DFT results

* triclinic C$_{18}$H$_{16}$N$_2$O$_2$S$_2$ [P$\bar{1}$, no. 2]: r²SCAN+rVV10 average Bader volume of C 9.7 Å³, average Bader volume of H 6.2 Å³, average Bader volume of O 14.5 Å³, average Bader volume of N 14.6 Å³, average Bader volume of S 23.2 Å³